Calculated properties

compound, space group, system, functional, remark, result
otherwise H-terminated Si(001)-2×1, -, "band of the bend of GeH bonded to Ge and two Si (2 modes per cell) at the reacting site after the step Ge2H6(g) → Ge2H5* + H* (at the two atoms of one dimer (bare Ge and bare Ge)), supercell cross-section 2.4 nm²", r2SCAN+rVV10, not checked against measurements; the product may have lower forms, out-of-plane IR intensity per cell 0.9 km/mol
reaction HI* → H* + I* on Al/Rh-terminated RhAl(110) precovered with 4.9 I per nm², -, cell cross-section 1.01 nm^2, rev-vdW-DF2, "a lower path, on which other bonds change too, may exist", "I-H bond length in the transition state (breaking bond) 1.88 angstrom; abs(ν_imag) at the TS, rigid slab 443 cm^-1; net QTAIM charge on the adsorbate in the transition state -0.27 e; zero-point energy contribution to the forward activation barrier -0.08 eV"
isolated Ni adatom on Pd(111) at an A step (square microfacet), -, -, transition-state theory on RPBE with PBEsol's prefactor, the same calculation in r2SCAN+rVV10 missed its lab check on barriers; the slab's magnetism may be an artefact, ledge-diffusion hop rate per path along the step bottom at 25 °C 24000 s⁻¹; ledge-diffusion hop rate per path along the step bottom at 100 °C 1.1e+06 s⁻¹; ledge-diffusion hop rate per path along the step bottom at 250 °C 9.2e+07 s⁻¹; ledge-diffusion hop rate per path along the step bottom at 400 °C 1.1e+09 s⁻¹
low-cristobalite SiO2(101) with 4.9 single silanol groups per square nanometre, -, "reaction O-GeH3* + O3 → O-GeH2(OOOH)* (oxidant's insertion; following O-H* + Ge2H6 → O-GeH3* + GeH4; the grafted Ge is bonded to one O of the surface; GeH3 = germyl), periodic surface cell, 1.63 nm²", ωB97M-V//r2SCAN+rVV10, not checked against measurements, "pre-reaction adsorption energy, negative when bound -0.29 eV; reaction energy with the separated reactants as the zero of energy, to the product -3.32 eV; reaction energy ΔE, separated reactants → product, at the most favorable site found -3.56 eV"
N segregated at the Σ5 (310)[001] symmetric tilt grain boundary in bcc W, -, solute coverage of one atom per 0.79 nm², r2SCAN, only its sign was checked against measurements, "Rice-Wang change in cleavage work per impurity atom (negative when embrittling), impurity at its minimum-energy site on either cleaved surface -1.58 eV; segregation-induced change in ideal work of fracture per unit area, solute at its most stable site on either fracture surface -0.32 J m-2"
amorphous Si2N2O with one added W atom, -, "net charge +1, Fermi energy at midgap, cell average over ground-state sites", r2SCAN+rVV10 on r2SCAN geometries, not checked against measurements; a learned potential made the glass; the guest binds to a flaw of the glass in some cells, E_sol vs. bulk W 3.77 eV; E_sol (ref. free W atom) -4.58 eV
cubic BN, -, "Mg_B–V_N center, charge +1, spin 1/2, about C3v symmetry, nucleus: B with 4 N at 1.55 to 1.57 Å, 2.56 Å from the atom with the most spin, mean of 3 alike", PBEsol on HSE06 geometries, -, isotropic ¹¹B hyperfine coupling constant 2.21 MHz; axial part b of the boron-11 hyperfine tensor (where A∥ = a + 2b) 0.64 MHz; N↑ − N↓ in the atom's Voronoi cell 0.003 electrons
bixbyite In2O3, -, "Mo_In–V_In center, on In bonded to 6 O at 2.18 Å on average and In bonded to 6 O at 2.19 Å on average, magnetization 1 μB per cell at charge +1 and 0 μB per cell at charge 0", DD-r2SCAN, "one charge is never the lowest (negative U); such barriers missed their lab check, and real ones can be far lower", "classical electron capture barrier at charge +1 from the configuration coordinate diagram 0.09 eV; non-radiative electron-capture barrier by Marcus theory, starting from charge state +1 0.11 eV"
(01-12) InF3, -, "ligand transfer F* + SiBr4 → Br* + SiFBr3, which hands Br to a top In atom (originally bonded to 6 F), 1.17 nm^2 surface supercell", RPBE//r2SCAN+rVV10, r2SCAN+rVV10 missed its lab check on barriers; a more strongly bound state lies off this path, "effective activation energy Ea,eff (largest uphill climb from any state to a later one, desorption included) 0.94 eV"
the aqueous reaction H2O2 + TiF3(OSi(OH)3) → TiF3(OOH) + Si(OH)4, -, "undissociated molecules at 1 mol/L in pure water, no explicit solvent", ωB97M-V/SMD//B3LYP-D4, checked against only a few measurements, free-energy change ΔG from reactants to products at 25 °C 0.0 kJ/mol; electronic reaction energy ΔE 3.7 kJ/mol
amorphous In-Ga-O with In:Ga = 1:1, -, "O atom (bonded to 3 In and 1 Ga; 3.54 Å from the defect) at an O vacancy (charge +2; the missing O was bonded to 1 In and 2 Ga; nearest metals Ga at 1.8 Å, Ga at 2.3 Å, In at 2.5 Å, In at 3.1 Å and In at 3.4 Å)", r2SCAN, such values missed their lab check; a learned potential made the glass, ¹⁷O quadrupole coupling C_Q (eQV_zz/h) 2.80 MHz; electric-field-gradient (EFG) asymmetry η 0.82
nitrogen incorporated in place of oxygen in an amorphous Ga-Zn-O network (Ga-to-Zn ratio of 2 to 1), -, avg. over sites, HSE06, "a learned potential made the glass; not checked against measurements, and a related check on crystals missed; a single hole may be bound too weakly", E_CBM - E(1+/0) 1.48 eV; E_CBM - E(0/1-) 1.39 eV; E(1+/0) - E_VBM 1.60 eV; E(0/1-) - E_VBM 1.69 eV
thermal ALD cycle Mo(CO)6 / purge / HCOOH / purge for Mo on Mo(111), -, "doses: 10 Pa for 2 s then 100 Pa for 10 s, with 5 s purges", a mean-field microkinetic model on r2SCAN+rVV10//rev-vdW-DF2 (worse than guessing on published processes), "this model missed its lab check; the model has no sink for the precursor's carbon, so any that stays limits growth; saturation is unsure, as dense layers rebuild the surface; unlimited, CVD-like growth from an endless supply of gas, with solid C favoured; the precursor alone deposits more if its residues can form a compound", net growth per cycle (GPC) of Mo at 200 °C 64 atoms/nm²; net growth per cycle (GPC) of Mo at 300 °C 2500 atoms/nm²; net growth per cycle (GPC) of Mo at 400 °C 5000 atoms/nm²
3C-SiC, -, "point defect Cu_Si, 3C polytype, charge -1, spin 1, about C3v symmetry, nucleus: C with 4 Si at 1.87 to 1.90 Å, 4.8 Å from the atom with the most spin, mean of 3 alike", r2SCAN on HSE06 geometries, -, N↑ − N↓ in the atom's Voronoi cell 0.018 electrons
cubic Cu, "Fm-3m, #225", "randomly distributed substitutional Sb on Cu sites, 12.0 defects per 100 lattice sites", r2SCAN on PBEsol geometries, "the lattice partly rebuilt itself on relaxing; a cell changed shape, which a film might not allow", approximate Cu share of the projected DOS at the Fermi level 89 %; approximate Sb share of the projected DOS at the Fermi level 11 %
the reaction Co(CH3CH(CH3)NCHCNCH(CH3)CH3)* → Co* + CH3CH(CH3)NCHCNCH(CH3)CH3* on Co/Si-terminated CoSi2(110), -, -, optB88-vdW//rev-vdW-DF2, the same calculation in rev-vdW-DF2 missed its lab check; an earlier saddle may be higher, activation energy from the adsorbed reactant 0.20 eV
"H-covered Si(001)-2×1, strained by −3.0% in its plane", -, "neutral Bi atom on Si's site, 2.22 nm² cell", HSE06-D3(BJ)//r2SCAN+rVV10, "r2SCAN+rVV10 missed its lab check; a state is metallic, and so sensitive to the k-mesh; its electronic state is in doubt; the dopant has lost some of that site's bonds", segregation energy from the ninth atomic layer to the top atomic layer (negative if favourable) -0.28 eV
interface-adjacent H interstitial at the coherent Al0.5Ga0.5N/GaN(0001) heterointerface, -, "6.3 Å into Al0.5Ga0.5N from interface 1, Ga-face (0001) GaN against Al0.5Ga0.5N, bonded to 1 Ga + 1 N at charge +1 and to 2 Al + 1 Ga at charge -1", HSE06, one site in one model; its depth differs with its charge; this method missed its lab check, "ε(+1/-1) − E_VBM, GaN 2.80 eV; distance below the GaN CBM of the Fermi level at which charge states +1 and -1 have equal formation energy 0.41 eV; ε(+1/-1) − E_VBM, Al0.5Ga0.5N 3.03 eV; distance below the Al0.5Ga0.5N CBM of the Fermi level at which charge states +1 and -1 have equal formation energy 1.12 eV"
beta-Ga2O3, "C2/m, #12", "C_O–Li_i center, charge -1, on the O site with 4 Ga at 1.87 to 2.07 Å, atom: Ga with 5 O at 1.92 to 2.20 Å, 1 C at 1.97 Å and 1 Li at 2.25 Å, 2.0 Å from the defect", HSE06 ΔSCF on r2SCAN geometries, "such values missed their lab check, which had only other elements", Ga 2p core-level shift relative to the same site in the perfect crystal -0.97 eV; Ga 2p core-level binding energy shift relative to the average over Ga sites in the perfect crystal -1.01 eV
gas-phase ligand exchange PtH2(MeCp)(CH3) + BH3 → PtH3(MeCp) + BH2CH3, -, -, ωB97X-D3(BJ), -, length of the reacting Pt–C bond in the first reactant 2.06 angstrom; first-reactant Mayer bond order for the Pt–C bond that undergoes reaction 0.91; Hirshfeld partial charge on the Pt atom of the first reactant 0.34 e; second reactant's reacting B–H bond length 1.20 angstrom; Mayer bond order (MBO) of the reactive B–H bond in the second reactant 0.98; Hirshfeld partial charge on the B atom of the second reactant 0.18 e
"H atom transfer from adsorbed CH3C(CH2)NCHCHN to the Al-terminated NiAl(100) surface, leaving CH2C(CH2)NCHCHN*", -, -, RPBE//rev-vdW-DF2, not checked against measurements, reaction energy at infinite separation of the adsorbed species -0.41 eV
H interstitial in amorphous In-Nb-O (In:Nb = 5:1), -, "EF = E_CBM, μ = ½E(H2)", r2SCAN, "a learned potential made the glass; not checked against measurements; single trapped electrons weren't searched, and may be lower in hybrids", site-to-site variation (standard deviation) of ΔHf for the defect with charge +1 0.20 eV; standard deviation of the formation energy over sites in charge state -1 (only hydride configurations counted for charge -1) 0.25 eV
BiSbTe3, P2/m, "Y on Sb's site, an ordered alloy, with the pure elements as reservoirs", HSE06, an unsure finite-size correction; a hybrid suits this metal reservoir poorly; not checked against measurements, "formation energy with the Fermi level at midgap -3.76 eV; preferred defect charge q with the electron chemical potential at mid-gap 0.00 e; E_f(q = 0, EF = E_VBM) -3.76 eV"
Hf at the Mo(110)/β-Si3N4(0001) coincidence interface, -, "area per solute 1.05 nm², supercell with 15:2 surface cells, rotation angle 19.5°, in-plane strains in Si3N4 of 3.6% and 1.5%", PBEsol, "the same calculation in r2SCAN missed its lab check; an idealized interface, with no sites tried inside the Si3N4; the fracture surfaces are metastable; the parted face has a broken bond, near which the guest sits; includes a transfer of charge that parted faces wouldn't have", "effect of solute on work of separation, per solute atom, Rice-Wang (positive = cohesion-enhancing, negative = embrittling), Si3N4-side fracture surface carrying the solute -1.66 eV"